DFT results

arsenic selenide [C2/m], Re substituting for As, Wyckoff position 4i, 6-fold coordinated by Se, average bond length 2.68 Å / HSE06 (remark: this charge state isn't settled) / closest rhenium–selenium distance, charge state +4: 2.30 Å / displacement of Re from the lattice site in charge state +4: 0.10 Å / closest rhenium–selenium distance, charge state +2: 2.43 Å / displacement of Re from the lattice site in charge state +2: 0.11 Å / closest rhenium–selenium distance, charge state +1: 2.49 Å / displacement of Re from the lattice site in charge state +1: 0.15 Å